Calculated properties

According to harmonic transition-state theory on r²SCAN+rVV10//rev-vdW-DF2, the reaction MoCp2* → Mo(cyclo[CCHCHCHCH])(Cp)* + H* on Si-terminated tetragonal MoSi2(112) (remark: the same calculation in rev-vdW-DF2 missed its lab check on barriers; the barrier may be too low, as DFT didn't follow the whole path) has a log10 of the forward rate constant in s⁻¹ at 200 °C of -0.9, a log10 of the forward rate constant in s⁻¹ at 300 °C of 1.4, a log10 of the forward rate constant in s⁻¹ at 400 °C of 3.1 and a log10 of the reverse rate coefficient in s⁻¹ per surface site at 300 °C, for unit coverages of the reacting species of -7.3. According to harmonic transition-state theory on r²SCAN+rVV10//rev-vdW-DF2, the reaction Mo((CH3)3CN)2(N(CH3)2)2* → Mo(CH3C(CH2)(CH3)N)((CH3)3CN)(N(CH3)2)2* + H* on Si-terminated Mo3Si(110) (remark: the same calculation in rev-vdW-DF2 missed its lab check on barriers) has a log10 of the forward rate constant in s⁻¹ at 200 °C of -2.7, a log10 of the forward rate constant in s⁻¹ at 300 °C of 0.0, a log10 of the forward rate constant in s⁻¹ at 400 °C of 2.0, a log10 of the reverse rate coefficient in s⁻¹ per surface site at 300 °C, for unit coverages of the reacting species of -1.6 and a log₁₀ of the surface reaction probability per collision from the gas phase at 300 °C of 0.0. According to harmonic transition-state theory on rev-vdW-DF2, Al(CH3)I2* → AlI2* + CH3* on Al-terminated γ-TiAl(110) (remark: this method missed its lab check on barriers) has a log10 of the forward rate constant in s⁻¹ at 200 °C of 9.3, a log10 of the forward rate constant in s⁻¹ at 300 °C of 9.8, a log10 of the forward rate constant in s⁻¹ at 400 °C of 10.1, a log10 of the reverse rate coefficient in s⁻¹ per surface site at 300 °C, for unit coverages of the reacting species of 10.8 and a log₁₀ of the surface reaction probability per collision from the gas phase at 300 °C of 0.0. At the harmonic transition-state theory on r²SCAN+rVV10//rev-vdW-DF2 level, the surface reaction H2_ads + O_ads → OH_ads + H_ads on Ru(10-15) (remark: the same calculation in rev-vdW-DF2 missed its lab check on barriers) shows a log10 of the forward rate constant in s⁻¹ at 200 °C, per site at unit coverages of 2.1, a log10 of the forward rate constant in s⁻¹ at 300 °C, per site at unit coverages of 3.8, a log10 of the forward rate constant in s⁻¹ at 400 °C, per site at unit coverages of 5.0 and a log10 of the reverse rate coefficient in s⁻¹ per surface site at 300 °C, for unit coverages of the reacting species of 2.3. At the harmonic transition-state theory on RPBE//rev-vdW-DF2 level, the reaction Mo(CH2CHCH2)Cp(CO)2* + O* → Mo(CH2CHCH2)Cp(CO)* + CO2* on Mo(321) (remark: the barrier may be far too high, as the path may not begin at the reactant's lowest pose; only an estimate, as no saddle converged) shows a log10 of the forward rate constant in s⁻¹ at 200 °C, per site at unit coverages of -19.8, a log10 of the forward rate constant in s⁻¹ at 300 °C, per site at unit coverages of -13.8, a log10 of the forward rate constant in s⁻¹ at 400 °C, per site at unit coverages of -9.7 and a log10 of the reverse rate coefficient in s⁻¹ per surface site at 300 °C, for unit coverages of the reacting species of -12.7. At the harmonic transition-state theory on r²SCAN+rVV10//rev-vdW-DF2 level, the reaction NH2* + NH* → NH3* + N* on N/Ti-terminated TiN(100) (remark: the same calculation in rev-vdW-DF2 missed its lab check on barriers) shows a log10 of the forward rate constant in s⁻¹ at 200 °C, per site at unit coverages of 0.4, a log10 of the forward rate constant in s⁻¹ at 300 °C, per site at unit coverages of 2.3 and a log10 of the forward rate constant in s⁻¹ at 400 °C, per site at unit coverages of 3.6. At the harmonic transition-state theory on r²SCAN+rVV10//rev-vdW-DF2 level, the H-transfer step from adsorbed Rh(CH2CHCH2) to the Rh(211) surface, Rh(CH2CHCH2)* → Rh(CH2CHCH)* + H* (remark: the same calculation in rev-vdW-DF2 missed its lab check on barriers; the slab's lower magnetic state isn't used) shows a log10 of the forward rate constant in s⁻¹ at 200 °C of 8.9, a log10 of the forward rate constant in s⁻¹ at 300 °C of 9.6, a log10 of the forward rate constant in s⁻¹ at 400 °C of 10.1 and a log10 of the reverse rate coefficient in s⁻¹ per surface site at 300 °C, for unit coverages of the reacting species of 8.1. According to harmonic transition-state theory on RPBE//rev-vdW-DF2, the reaction Rh(acac)(CO)2* → Rh(acac)(CO)* + CO* on Si-terminated MnP-type RhSi(011) (axes b < a < c) (acac: acetylacetonate) (remark: a lower path, on which other bonds change too, may exist) has a log10 of the forward rate constant in s⁻¹ at 200 °C of 3.6, a log10 of the forward rate constant in s⁻¹ at 300 °C of 5.3, a log10 of the forward rate constant in s⁻¹ at 400 °C of 6.5, a log10 of the reverse rate coefficient in s⁻¹ per surface site at 300 °C, for unit coverages of the reacting species of 1.0 and a log₁₀ of the surface reaction probability per collision from the gas phase at 300 °C of -5.4. At the harmonic transition-state theory on RPBE//rev-vdW-DF2 level, H atom transfer from adsorbed Ti(C2H5)Cl3 to the Al-terminated Al3Ti(110) surface, leaving Ti(C2H4)Cl3* (remark: the program warned about an electronic state; further bonds break past the saddle) shows a log10 of the forward rate constant in s⁻¹ at 200 °C of 5.2, a log10 of the forward rate constant in s⁻¹ at 300 °C of 6.6, a log10 of the forward rate constant in s⁻¹ at 400 °C of 7.6 and a log10 of the reverse rate coefficient in s⁻¹ per surface site at 300 °C, for unit coverages of the reacting species of 10.6. At the harmonic transition-state theory on optB88-vdW//rev-vdW-DF2 level, N2* → 2 N* on NH-precovered Ir(111) (7.8 NH/nm²) (simulation cell of 1.03 nm² in the surface plane) (remark: the same calculation in rev-vdW-DF2 missed its lab check on clean surfaces' barriers; the layer rearranges into a higher form than its reference, and a lower one may exist) shows a log10 of the forward rate constant in s⁻¹ at 200 °C of -25.9, a log10 of the forward rate constant in s⁻¹ at 300 °C of -19.2, a log10 of the forward rate constant in s⁻¹ at 400 °C of -14.6, a log10 of the reverse rate coefficient in s⁻¹ per surface site at 300 °C, for unit coverages of the reacting species of -2.5 and a log10 of the probability of reaction per impinging gas molecule at 300 °C, provided the layer does not block it of -31.8. According to harmonic transition-state theory on rev-vdW-DF2, breakdown of CH3N(CH3)CHC(CH3)(O)O already adsorbed on copper (111) into CH3N(CH)CH3* and CH3C(O)O* (remark: this method missed its lab check on barriers) has a log10 of the forward rate constant in s⁻¹ at 200 °C of 7.9, a log10 of the forward rate constant in s⁻¹ at 300 °C of 8.8, a log10 of the forward rate constant in s⁻¹ at 400 °C of 9.5 and a log10 of the reverse rate coefficient in s⁻¹ per surface site at 300 °C, for unit coverages of the reacting species of 1.4. At the harmonic transition-state theory on optB88-vdW//rev-vdW-DF2 level, the reaction SiClI2* → SiI2* + Cl* on Si-terminated TiSi(210) (axes b < c < a) (remark: the same calculation in rev-vdW-DF2 missed its lab check on barriers; only an estimate, as no saddle converged) shows a log10 of the forward rate constant in s⁻¹ at 200 °C of 13.0, a log10 of the forward rate constant in s⁻¹ at 300 °C of 13.1 and a log10 of the forward rate constant in s⁻¹ at 400 °C of 13.1. According to harmonic transition-state theory on RPBE//rev-vdW-DF2, Br atom transfer from adsorbed SiBrI3 to the Si-terminated TaSi2(10-12) surface, leaving SiI3* (remark: further bonds break past the saddle; the reactant is unbound in this method, so this means little) has a log10 of the forward rate constant in s⁻¹ at 200 °C of 11.8, a log10 of the forward rate constant in s⁻¹ at 300 °C of 11.9 and a log10 of the forward rate constant in s⁻¹ at 400 °C of 12.0. According to harmonic transition-state theory on r²SCAN+rVV10//rev-vdW-DF2, the O-transfer step from adsorbed WOI2 to the W(110) surface, WOI2* → WI2* + O* (remark: the same calculation in rev-vdW-DF2 missed its lab check on barriers; further bonds break past the saddle) has a log10 of the forward rate constant in s⁻¹ at 200 °C of 4.9, a log10 of the forward rate constant in s⁻¹ at 300 °C of 6.2 and a log10 of the forward rate constant in s⁻¹ at 400 °C of 7.0. At the harmonic transition-state theory on RPBE//rev-vdW-DF2 level, the reaction Ni(CH3N(CH3)CH2C(CH3)O)(dmap)* → Ni(dmap)* + CH3N(CH3)CH2C(CH3)O* on Ni/Si-terminated NiSi(111) (dmap: 1-dimethylamino-2-propoxide) (remark: the saddle has no imaginary mode on a rigid slab; the surface itself rearranges; further bonds break past the saddle) shows a log10 of the forward rate constant in s⁻¹ at 200 °C of 12.5, a log10 of the forward rate constant in s⁻¹ at 300 °C of 12.7, a log10 of the forward rate constant in s⁻¹ at 400 °C of 12.9 and a log10 of the reverse rate coefficient in s⁻¹ per surface site at 300 °C, for unit coverages of the reacting species of -5.5. According to harmonic transition-state theory on rev-vdW-DF2, RhCl(CO)2* + Al* → AlCl* + Rh(CO)2* on RhAl(110) (mixed Al/Rh termination) (remark: this method missed its lab check on barriers; close to its periodic image, so may depend on the cell's size) has a log10 of the forward rate constant in s⁻¹ at 200 °C, per site at unit coverages of 10.3, a log10 of the forward rate constant in s⁻¹ at 300 °C, per site at unit coverages of 10.9, a log10 of the forward rate constant in s⁻¹ at 400 °C, per site at unit coverages of 11.3 and a log10 of the reverse rate coefficient in s⁻¹ per surface site at 300 °C, for unit coverages of the reacting species of -3.1. According to harmonic transition-state theory on rev-vdW-DF2, PF* → F* + P* on Si-terminated CoSi2(111) (remark: this method missed its lab check on barriers) has a log10 of the forward rate constant in s⁻¹ at 200 °C of 9.1, a log10 of the forward rate constant in s⁻¹ at 300 °C of 9.7, a log10 of the forward rate constant in s⁻¹ at 400 °C of 10.2 and a log10 of the reverse rate coefficient in s⁻¹ per surface site at 300 °C, for unit coverages of the reacting species of 4.0. According to harmonic transition-state theory on RPBE//rev-vdW-DF2, the reaction CH3N* → CH3* + N* on Si-terminated C54-TiSi2(111) has a log10 of the forward rate constant in s⁻¹ at 200 °C of -2.0, a log10 of the forward rate constant in s⁻¹ at 300 °C of 0.8 and a log10 of the forward rate constant in s⁻¹ at 400 °C of 2.8. At the harmonic transition-state theory on optB88-vdW//rev-vdW-DF2 level, the reaction Al(C2H5)2(acac)* → Al(C2H5)(acac)* + C2H5* on Al/Ir-terminated IrAl(110) (acac: acetylacetonate) (remark: the same calculation in rev-vdW-DF2 missed its lab check on barriers; a bond is so stretched that an adsorbate may be little more than its pieces) shows a log10 of the forward rate constant in s⁻¹ at 200 °C of 9.7, a log10 of the forward rate constant in s⁻¹ at 300 °C of 10.4 and a log10 of the forward rate constant in s⁻¹ at 400 °C of 10.8. According to harmonic transition-state theory on rev-vdW-DF2, the reaction SiIN(C(CH3)(NCH3))(CH3)* → SiN(C(CH3)(NCH3))(CH3)* + I* on Co/Si-terminated CoSi(100) (remark: this method missed its lab check on barriers; an adsorbate has partly split; close to its periodic image, so may depend on the cell's size) has a log10 of the forward rate constant in s⁻¹ at 200 °C of 11.2, a log10 of the forward rate constant in s⁻¹ at 300 °C of 11.5 and a log10 of the forward rate constant in s⁻¹ at 400 °C of 11.8. According to harmonic transition-state theory on r²SCAN+rVV10//rev-vdW-DF2, the reaction Ni(EtCp)2* + H* → Ni(EtCp)* + EtCpH* on Si-terminated NiSi2(111) (EtCpH: 1-ethylcyclopentadiene) (remark: the same calculation in rev-vdW-DF2 missed its lab check on barriers; the path may rise further; only an estimate, as no saddle converged) has a log10 of the forward rate constant in s⁻¹ at 200 °C, per site at unit coverages of 1.1, a log10 of the forward rate constant in s⁻¹ at 300 °C, per site at unit coverages of 3.3, a log10 of the forward rate constant in s⁻¹ at 400 °C, per site at unit coverages of 4.9 and a log10 of the reverse rate coefficient in s⁻¹ per surface site at 300 °C, for unit coverages of the reacting species of -12.8. According to harmonic transition-state theory on rev-vdW-DF2, the N2H4 + Cl → NH2NH + HCl reaction with all species adsorbed on Hf/N-terminated HfN(100) (remark: this method missed its lab check on barriers; the program warned about an electronic state; freeing the products takes more than this barrier; probably too high; only an estimate, as no saddle converged; a reactant or product has no intact minimum) has a log10 of the forward rate constant in s⁻¹ at 200 °C, per site at unit coverages of -2.2, a log10 of the forward rate constant in s⁻¹ at 300 °C, per site at unit coverages of 0.7 and a log10 of the forward rate constant in s⁻¹ at 400 °C, per site at unit coverages of 2.8. According to harmonic transition-state theory on RPBE//rev-vdW-DF2, the reaction cyclo[CH2CH2CH2CH2CH2CH]* → cyclo[CH2CH2CH2CH2CHCH]* + H* on Mo/N-terminated β-Mo2N(001) has a log10 of the forward rate constant in s⁻¹ at 200 °C of 8.8, a log10 of the forward rate constant in s⁻¹ at 300 °C of 9.7, a log10 of the forward rate constant in s⁻¹ at 400 °C of 10.3 and a log10 of the reverse rate coefficient in s⁻¹ per surface site at 300 °C, for unit coverages of the reacting species of 11.0. At the harmonic transition-state theory on r²SCAN+rVV10//rev-vdW-DF2 level, the reaction Ru(C2H5)Cl(CO)3* + H* → RuCl(CO)3* + C2H6* on Al-terminated RuAl(100) (remark: the same calculation in rev-vdW-DF2 missed its lab check on barriers; a much lower path may exist) shows a log10 of the forward rate constant in s⁻¹ at 200 °C, per site at unit coverages of -4.7, a log10 of the forward rate constant in s⁻¹ at 300 °C, per site at unit coverages of -1.6, a log10 of the forward rate constant in s⁻¹ at 400 °C, per site at unit coverages of 0.5 and a log10 of the reverse rate coefficient in s⁻¹ per surface site at 300 °C, for unit coverages of the reacting species of -12.4. According to harmonic transition-state theory on RPBE//rev-vdW-DF2, the elementary step SiCl3I* + * → SiCl3* + I* on tetragonal WSi2(112) with Si termination (remark: the reactant is unbound in this method, so this means little) has a log10 of the forward rate constant in s⁻¹ at 200 °C of 6.6, a log10 of the forward rate constant in s⁻¹ at 300 °C of 7.7 and a log10 of the forward rate constant in s⁻¹ at 400 °C of 8.4.